At the B2GP-PLYP-D3(BJ)//ωB97X-D3(BJ) level, the gas-phase dissociative ionization e⁻ + AlMe2(NH3) → AlMe2⁺ + NH3 + 2 e⁻ (remark: not checked against measurements) shows a thermochemical threshold energy at 0 K of 6.92 eV.
At the HSE06 level, interstitial Mo (Mo(i)) in monoclinic hafnia (P21/c) (total spin moment of 1 μB in the +3 charge state and 2 μB in the +2 charge state, with a metastable structure in the +3 charge state) (remark: such energies were too low in their lab check) shows a vertical emission energy if radiative (electron capture at charge +3) of 2.17 eV and a vertical photoionization energy (electron release from charge +2) of 4.09 eV.
According to ωB97M-V/SMD//B3LYP-D4, the first intermediate in the aqueous cleavage of the Sn-O bond of Sn(OH)3-OSn(OH)3 (a cluster model of SnO2) by F⁻ (6 further explicit waters, etchant at 1 mol/L, a path on which the metal first binds the new group; at this point: with the bond whole and a new group other than water on the metal) has a Sn-O Wiberg bond order (bond to the leaving group) of 0.42, an intrinsic atomic orbital charge on the central Sn of 1.97 e, an intrinsic atomic orbital charge on the leaving O of -0.86 e and a Sn-F Wiberg bond order (new bond) of 0.42.
According to ωB97M-V//ωB97X-D3(BJ), the ligand-exchange pathway from TiBr4 + Al(CH3)3 to Ti(CH3)Br3 + Al(CH3)2Br in the gas phase (remark: not checked against measurements) has a transition-state enthalpy at 298 K (relative to the separated reactants, singlet path, step 1 of 2) of -8.5 kJ/mol.
According to HSE06-D3(BJ)//r²SCAN+rVV10, the reaction Al* + 3 F* + Hacac(g) → Al vacancy + AlF2(acac)(g) + HF(g) at a top Al atom (originally bonded to 5 F) on glassy AlF3 (1.39 nm² surface cell) (remark: r2SCAN+rVV10 missed its lab check on which materials etch; one site of one small amorphous model) has an overall reaction energy per atom removed of 2.74 eV.
At the harmonic transition-state theory on optB88-vdW//rev-vdW-DF2 level, the reaction NbCl4* → NbCl3* + Cl* on Si-terminated NbSi2(10-12) (remark: the same calculation in rev-vdW-DF2 missed its lab check on barriers; the saddle is mainly another motion than the bond's breaking) shows a log10 of the forward rate constant in s⁻¹ (200 °C) of 11.9, a log10 of the forward rate constant in s⁻¹ (300 °C) of 12.1 and a log10 of the forward rate constant in s⁻¹ (400 °C) of 12.2.
At the B2GP-PLYP-D3(BJ)//ωB97X-D3(BJ) level, gaseous IrH(PF3) (name: hydrido(trifluorophosphine)iridium) (remark: not checked against measurements) shows a vertical ionization energy of 8.36 eV, an adiabatic ionization energy of 8.10 eV, a vertical electron affinity of 1.09 eV and an anion vertical detachment energy of 3.23 eV.
According to r2SCAN, an O atom (bonded to 1 In, 1 Ga and 1 Zn; 3.78 Å from the defect) at interstitial H (charge +1; as a hydroxyl; nearest metals Ga at 2.4 Å, Zn at 2.5 Å, In at 2.7 Å, Ga at 2.8 Å and In at 3.1 Å) in InGaZnO4 in the amorphous phase (remark: such values missed their lab check; a learned potential made the glass) has a quadrupole coupling C_Q of ¹⁷O of -5.60 MHz and a field-gradient asymmetry η of 0.86.